Computed values

We ran r2SCAN+U on Y5W2O12 in C2/m and found that its mass per unit volume is 6.63 g/cm^3 and its E_hull (compound itself excluded from the hull) is 26 meV per atom.
We ran hybrid DFT (HSE06) on K8Gd8O13N3H3 in R-3m and found that its calculated min. direct gap is 3.86 eV and its calculated electronic band gap Eg with SOC included is 3.83 eV.
When Hf15MoC16 in P6_3/mmc, hexagonal is calculated with DFT (r2SCAN), the net magnetic moment μ is 0.0 μ_B/atom.
When the (112) surface of Mg8Cd7PbSn16P32 in P-4 is calculated with DFT (r2SCAN) (remark: may be polar), the surface energy σ is 0.8 J/m^2.
We ran hybrid DFT (HSE06) on Ca2BeN2 in I4/mmm, tetragonal and found that its calculated min. direct gap is 2.08 eV.
We ran DFT (r2SCAN) on Pd5AuSn2 in P4/mmm, tetragonal and found that its mass per unit volume is 12.25 g/cm^3, its E_hull (compound itself excluded from the hull) is 25 meV per atom, its cohesive energy is 4.23 eV/atom and its N(EF) is 0.37 per eV per atom.
We ran r2SCAN+rVV10 on Sr2Mg4SbAs3 in P-3m1, trigonal and found that its mass per unit volume is 3.94 g/cm^3, its E_hull (compound itself excluded from the hull) is 18 meV per atom and its cohesive energy is 3.40 eV/atom.
We ran DFT (r2SCAN) on Lu2Hf3 in Cmcm and found that its resistivity ρ at 300 K is 89 μΩ cm.
When BaMgTe2 in Pnma, orthorhombic is calculated with r2SCAN+rVV10, the net magnetic moment μ is 0.0 μ_B/atom.
We ran DFT (r2SCAN) on the (100) facet of Ca3Mg8Rh4 in Fm-3m, cubic and found that its surface energy σ is 1.0 J/m^2.
When the neutral Va_{Ag} defect in AgHgCd2InTeS4 in C222_1, orthorhombic (Ag-rich chemical potentials) is calculated with r2SCAN+rVV10, the formation energy E_f is 1.0 eV.
We ran hybrid DFT (HSE06) on Na2MgGeO4 in Pc, monoclinic and found that its E_form is -2.1 eV/atom.
When NiTi7V7O24(PO4) in P1, triclinic is calculated with hybrid DFT (HSE06) (remark: the magnetic order is undecided), the net magnetic moment μ is 0.1 μ_B/atom.
We ran DFT (r2SCAN) on the (10-1) facet of Mg15GaSi15BAs32 in P1, triclinic and found that its surface energy σ is 0.7 J/m^2.
We ran r2SCAN+rVV10 on Be2SnSiAs4 in I-4, tetragonal and found that its mass per unit volume is 4.73 g/cm^3, its E_hull (compound itself excluded from the hull) is 14 meV per atom and its cohesive energy is 3.79 eV/atom.
We ran DFT (r2SCAN) on NaBa2ReO6 in Fm-3m and found that its self-trapping energy EST for electrons is 0.24 eV and its energy of the self-trapped electron level below the conduction band edge is 1.06 eV.